non-crystalline InGaZnO4, O atom (neighbours Ga at 1.85 Å (which has 4 O), Ga at 1.89 Å (4 O), Zn at 1.93 Å (4 O)), defect-free, quenched sample 5
functional: r2SCAN meta-GGA
remark: not checked against measurements; a learned potential made the glass
initial-state O 1s binding-energy shift (relative to its element's mean in the defect-free film): 0.51 eV